Computed values

Crystal; System; Functional; Remark; ZPE(pre-reaction complex) − ZPE(free molecule) − ZPE(empty glass) [eV]; ZPE correction to the barrier measured from the separated reactants (free gas and empty glass) [eV]; Zero-point energy correction to the reaction energy (relative to the free gas and the empty glass) [eV]
H-free amorphous silicon oxycarbide with 9 at.% C (Si42C10O64 model); reaction Si-O + HCl → Si-Cl + H-O of one molecule with one Si-O bond, representative scissile bond of 1.66 Å, attacked Si center bearing 3 O and 1 C, departing O 2-fold coordinated by Si with a bond angle of 129°; r2SCAN+rVV10; the glass is a bond-switching model; 0.05; 0.09; 0.15